Simulation summary

r²SCAN gives AuBi2Cu5Sn4 (space group P3m1, no. 156) an a-axis lattice constant of 4.261 Å and a lattice parameter c of 15.48 Å. r²SCAN predicts that a neutral tellurium interstitial (Te_i) in Pd2Te3 (space group P-3m1, no. 164) (30-atom host supercell) has a max. displacement of host atoms of 2.444 Å. r²SCAN gives Ge3RuSr (space group P6_3/mmc, no. 194) an a-axis lattice constant of 6.159 Å and a lattice parameter c of 5.904 Å. GGA-PBEsol gives CoIrLaO6 (11-20) (space group P312, no. 149) (7.6 Å thick layer) a density of states N(E) averaged over approximately E_F ± 0.2 eV of 0.388 states/eV per atom, a spin polarization around the Fermi energy of -64.90 % and a maximum local spin moment of 1.690 Bohr magnetons.